Er2O2Se [P-3m1], 300 K by r²SCAN -> third-order force as a percentage of the second-order force for classical thermal displacements 14, 4ph percentage of the scattering rate of heat-carrying modes 6, Wigner coherence term as a percentage of total κL 1
Ca2Al2Se5 [P-3m1], at 300 K by r2SCAN+rVV10 -> third-order force as a percentage of the second-order force for classical thermal displacements 19, 4ph percentage of the scattering rate of heat-carrying modes 8, Wigner coherence term as a percentage of total κL 1
O4RuSb [P21/c], 300 K by r²SCAN -> third-order force as a percentage of the second-order force for classical thermal displacements 13, 4ph percentage of the scattering rate of heat-carrying modes 4, Wigner coherence term as a percentage of total κL 1
Ca5N5Ta [Pbcm], 600 K by r²SCAN -> third-order force as a percentage of the second-order force for classical thermal displacements 20, 4ph percentage of the scattering rate of heat-carrying modes 8, Wigner coherence term as a percentage of total κL 30
huntite-type Al3B4O12Tb, 600 K by r²SCAN -> third-order force as a percentage of the second-order force for classical thermal displacements 16, 4ph percentage of the scattering rate of heat-carrying modes 15, Wigner coherence term as a percentage of total κL 21
AlFeIrZr [F-43m], 300 K by r²SCAN -> third-order force as a percentage of the second-order force for classical thermal displacements 10, 4ph percentage of the scattering rate of heat-carrying modes 2, Wigner coherence term as a percentage of total κL 1
orthorhombic perovskite FeO3Tb, 300 K by r2SCAN+U -> third-order force as a percentage of the second-order force for classical thermal displacements 14, 4ph percentage of the scattering rate of heat-carrying modes 9, Wigner coherence term as a percentage of total κL 8
Ga3Ge3INa4O12 [P-43n], 300 K by r²SCAN -> third-order force as a percentage of the second-order force for classical thermal displacements 17, 4ph percentage of the scattering rate of heat-carrying modes 16, Wigner coherence term as a percentage of total κL 17
Ba2S5ScY [Cmc21], 600 K by r2SCAN+rVV10 -> third-order force as a percentage of the second-order force for classical thermal displacements 26, 4ph percentage of the scattering rate of heat-carrying modes 11, Wigner coherence term as a percentage of total κL 20
Ni2GeSi [P21/m], at 300 K by r²SCAN -> third-order force as a percentage of the second-order force for classical thermal displacements 18, 4ph percentage of the scattering rate of heat-carrying modes 4, Wigner coherence term as a percentage of total κL 3
SrMnSeO6 [P312], at 600 K by r2SCAN+U -> third-order force as a percentage of the second-order force for classical thermal displacements 17, 4ph percentage of the scattering rate of heat-carrying modes 9, Wigner coherence term as a percentage of total κL 6
BLa3O3S3 [P-1], 600 K by r²SCAN -> third-order force as a percentage of the second-order force for classical thermal displacements 20, 4ph percentage of the scattering rate of heat-carrying modes 17, Wigner coherence term as a percentage of total κL 24